Calculated properties

compound & symmetry & system & method & remark & result \\
\hline
rutile SnO2 & P42/mnm & Mn on Sn's site, in its lowest form at each charge & HSE06 & the supercell may bias an open shell's anisotropy; not checked against measurements & strain derivative of the formation energy in charge state 0 under tensile biaxial strain in the (001) plane 114 meV/%; ∂E_form/∂ε for [100] uniaxial loading with free lateral relaxation, tensile strain positive, charge 0 24 meV/% \\
rock-salt magnesium oxide & - & point defect B_Mg, charge-state-specific ground-state geometry & r2SCAN & the supercell may bias an open shell's anisotropy; not checked against measurements & strain derivative of the formation energy in charge state 0 under tensile biaxial strain in the (001) plane -34 meV/%; dE_f/dε for uniaxial stress ∥ [110] (ε > 0 in tension, q = 0, min. over orientations) -48 meV/%; highest slope of formation energy vs. tensile strain among defect orientations, uniaxial stress along [110], charge 0 15 meV/% \\
IGZO & P2/m, No. 10 & point defect Cr_Ga, cation-ordered structure, lowest-energy configuration for each charge state & r2SCAN & the supercell may bias an open shell's anisotropy; not checked against measurements & strain derivative of the formation energy in charge state 0 under tensile biaxial strain in the (001) plane -36 meV/%; ∂E_form/∂ε for [100] uniaxial loading with free lateral relaxation, tensile strain positive, charge 0 21 meV/% \\
HfO2 & Pca21 & vacancy of O, in its lowest form at each charge & r2SCAN & the supercell may bias an open shell's anisotropy; not checked against measurements & formation energy shift per percent of tensile biaxial (001) strain, q = +1, at EF = EV 39 meV/%; first derivative of the defect formation energy with respect to tensile strain, [100] uniaxial stress, q = +1, Fermi level pinned at the top of the valence band -2 meV/% \\
HZO & Pc, No. 7 & point defect Mn_Hf, ordered alloy, ground-state structure in each charge state & HSE06 & the supercell may bias an open shell's anisotropy; not checked against measurements & strain derivative of the formation energy in charge state 0 under tensile biaxial strain in the (001) plane 57 meV/%; ∂E_form/∂ε for [100] uniaxial loading with free lateral relaxation, tensile strain positive, charge 0 -20 meV/% \\
A-lanthanum oxide & - & point defect Co_La, charge-state-specific ground-state geometry & r2SCAN & the supercell may bias an open shell's anisotropy; not checked against measurements & strain derivative of the formation energy in charge state 0 under tensile biaxial strain in the (001) plane 174 meV/%; dE_f/dε for uniaxial stress ∥ [100] (ε > 0 in tension, q = 0, min. over orientations) 25 meV/%; highest slope of formation energy vs. tensile strain among defect orientations, uniaxial stress along [100], charge 0 38 meV/% \\
beta-silicon nitride & P63/m, No. 176 & point defect Zn_Si, charge-state-specific ground-state geometry & HSE06 & the supercell may bias an open shell's anisotropy; not checked against measurements & strain derivative of the formation energy in charge state 0 under tensile biaxial strain in the (001) plane -246 meV/%; dE_f/dε for uniaxial stress ∥ [100] (ε > 0 in tension, q = 0, min. over orientations) -136 meV/%; highest slope of formation energy vs. tensile strain among defect orientations, uniaxial stress along [100], charge 0 -15 meV/% \\
bixbyite In2O3 & Ia-3 & N on O's site next to a vacancy of In, in its lowest form at each charge & HSE06 & not checked against measurements & lowest (most negative or least positive) strain derivative of the formation energy among defect orientations, (001) biaxial tension, charge state +4, Fermi level at the valence band maximum -180 meV/%; biaxial strain coefficient of the defect formation energy ((001) plane, tensile positive), highest value over all orientations, charge state +4, Fermi energy at the valence-band edge -101 meV/%; minimum ∂E_form/∂ε over orientations, uniaxial tension along [110] with lateral relaxation, charge state +4, Fermi level at Ev -111 meV/%; maximum strain derivative of the defect formation energy over orientations, uniaxial tension along [110], charge state +4, Fermi level at the VBM 4 meV/% \\
sapphire (alumina) & - & point defect Cu_Al, charge-state-specific ground-state geometry & HSE06 & the supercell may bias an open shell's anisotropy; not checked against measurements & formation energy shift per percent of tensile biaxial (001) strain, q = -1, at EF = EV -223 meV/%; minimum ∂E_form/∂ε over orientations, uniaxial tension along [100] with lateral relaxation, charge state -1, Fermi level at Ev -101 meV/%; maximum strain derivative of the defect formation energy over orientations, uniaxial tension along [100], charge state -1, Fermi level at the VBM -57 meV/% \\
sinoite (disilicon dinitride oxide) & - & point defect Co_Si, charge-state-specific ground-state geometry & DD-r2SCAN & the supercell may bias an open shell's anisotropy; not checked against measurements & strain derivative of the formation energy in charge state 0 under tensile biaxial strain in the (001) plane -102 meV/%; ∂E_form/∂ε for [100] uniaxial loading with free lateral relaxation, tensile strain positive, charge 0 -52 meV/% \\
zircon (ZrSiO4) & - & F_O–H_i, charge-state-specific ground-state geometry & HSE06 & the supercell may bias an open shell's anisotropy; not checked against measurements & formation energy shift per percent of tensile biaxial (001) strain, q = -1, at EF = EV -83 meV/%; minimum ∂E_form/∂ε over orientations, uniaxial tension along [100] with lateral relaxation, charge state -1, Fermi level at Ev -48 meV/%; maximum strain derivative of the defect formation energy over orientations, uniaxial tension along [100], charge state -1, Fermi level at the VBM -32 meV/% \\
beta-Ga2O3 & C2/m & Cl on O's site next to Li on Ga's site, in its lowest form at each charge & DD-r2SCAN & the supercell may bias an open shell's anisotropy; not checked against measurements & strain derivative of the formation energy in charge state 0 under tensile biaxial strain in the (001) plane -162 meV/%; ∂E_form/∂ε for [100] uniaxial loading with free lateral relaxation, tensile strain positive, charge 0 -46 meV/% \\